DFT results

r²SCAN+U predicts that LaCe2UO8 (space group Pmmm) has a maximum sphere-projected spin moment of 0.88 Bohr magnetons.
r²SCAN predicts that VPt2Ag (space group P4/mmm) has a maximum sphere-projected spin moment of 1.27 Bohr magnetons.
r²SCAN+rVV10 gives Na2AgSnCl8 (space group P-1) a maximum sphere-projected spin moment of 0.37 Bohr magnetons.
r²SCAN gives Y3Fe4B4C3 (space group I4/mmm) a maximum sphere-projected spin moment of 2.35 Bohr magnetons and a total energy of the lowest non-AM ordering minus that of the lowest AM ordering of -339 meV per magnetic atom.
r²SCAN predicts that Fe5Rh4Pt (space group P4/mmm) has a maximum sphere-projected spin moment of 3.44 Bohr magnetons.
r²SCAN+U predicts that MgW4O12 (space group P-42m) has a maximum sphere-projected spin moment of 0.23 Bohr magnetons.
r²SCAN predicts that V4CrGa (space group C2/m) has a maximum sphere-projected spin moment of 1.97 Bohr magnetons.
r²SCAN gives Ca2FeNi3P4 (space group P-4m2) a maximum sphere-projected spin moment of 2.62 Bohr magnetons.
r²SCAN gives Mn3Pt4Al (space group I4/mmm) a maximum sphere-projected spin moment of 4.09 Bohr magnetons.
r²SCAN+U+rVV10 predicts that (NH4)2Fe(C2O4)Cl3·2H2O (space group P21/m) has a maximum sphere-projected spin moment of 3.99 Bohr magnetons.
r²SCAN+U gives Mn7V5O16 (space group P21/c) a maximum sphere-projected spin moment of 4.01 Bohr magnetons, an average spin splitting in the highest 1 eV of occupied states of 0.008 eV and a splitting between spin-up and spin-down bands averaged over the bottom 1 eV of empty states of 0.007 eV.
r²SCAN+rVV10 predicts that K3Y3NpS8 (space group R-3m) has a maximum sphere-projected spin moment of 2.92 Bohr magnetons.
r²SCAN predicts that CoRh6Pt2 (space group C2/m) has a maximum sphere-projected spin moment of 2.28 Bohr magnetons.
r²SCAN gives LaMn6GaGe5 (space group Amm2) a maximum sphere-projected spin moment of 3.57 Bohr magnetons and a total energy of the lowest non-AM ordering minus that of the lowest AM ordering of -54 meV per magnetic atom.
r²SCAN+rVV10 predicts that MnSbSe2I (space group C2/m) has a maximum sphere-projected spin moment of 4.42 Bohr magnetons.
r²SCAN gives La2MnC2 (space group C2/m) a maximum sphere-projected spin moment of 1.22 Bohr magnetons.